## monoclinic MoCrP4 (Cm, No. 8)
PBEsol results
mean density of states in a window of roughly ±0.4 eV centred on EF: 0.309 states/eV per atom